compound, symmetry, case, functional, remark, result
Sc2InGaN4, R3m, "Hg substituting for In, 1 in 4", DFT-r2SCAN, -, lattice constant a 3.179 Å; lattice constant c 30.93 Å; mean distance from the doped site to its 6 nearest neighbours 2.378 Å; change in volume per atom 0.802 %
AlSnO3, P-31m, "(11-20) surface, 5.0 Å film", DFT-r2SCAN, -, ionization potential 7.12 eV
AlInScY, P4mm, "Cd dopant on an In site, 1/8 substitution", r2SCAN+SOC, -, density of states within about 0.4 eV of the Fermi level 0.553 states/eV per atom
Ba3LaO4, I4/mmm, "(100) facet, 10.7 Å thick layer", DFT-r2SCAN, -, work function 2.58 eV
Rh2O3(II)-type Fe2O3, -, "(100) facet, 10.3 Å thick layer", DFT-r2SCAN, -, density of states within about 0.2 eV of the Fermi level 0.401 states/eV per atom; spin polarisation near the Fermi level -71.98 %; largest spin moment on one atom 4.049 μB
At4Au2Zn, I-42m, "(101) facet, 17.1 Å thick layer", DFT-PBEsol, -, mean distance to the nearest neighbour 2.724 Å; distance between the film's outermost nuclei 15.98 Å; shortest distance between two atoms 2.669 Å
Mo3Se8Ti, P-6m2, "neutral H in an interstitial position, 36 atoms/cell", DFT (LDA), -, density of states within about 0.4 eV of the Fermi level 0.204 states/eV per atom
AgZn4, C2/m, "(100) surface, 11.8 Å film", DFT (LDA), -, density of states within about 0.2 eV of the Fermi level 0.279 states/eV per atom
GdMnGe2O7, Cmme, -, DFT-PBEsol, -, calculated widest gap near the Fermi level 1.354 eV; calculated gap between filled and empty levels 1.354 eV
C8N12Nb4SnZr15, Cm, -, DFT-HSE06, -, density of states within about 0.4 eV of the Fermi level 0.221 states/eV per atom
Hf2TaS2Se4, P3m1, "neutral S vacancy (next to 3 Ta), 36-atom cell, from the pure elements", r2SCAN+rVV10+SOC, doubtful: it includes the strain energy of another functional's geometry, defect formation energy 2.80 eV
S8TaZr3, R-3m, "neutral missing S atom (next to 1 Ta and 2 Zr), 24 atoms/cell", r2SCAN+D3(BJ), -, mean outward shift of the defect site's first shell of neighbours 0.314 Å; largest shift of a host atom 0.457 Å
Pt3Ti2Zr3, P63/mcm, "neutral native Zr interstitial, 32 atoms/cell", mTASK, -, density of states within about 0.4 eV of the Fermi level 0.791 states/eV per atom
ordered Hf0.6Ti0.4C, Immm, "(010) facet, 6.8 Å thick layer", DFT-r2SCAN, -, work function 4.02 eV
Ag2Ba4N, P21/m, -, DFT-PBEsol, -, bulk modulus 15 GPa
Hf2In5Zn2Zr2, Pm, -, DFT-PBEsol, -, volume 20.1 Å³ per atom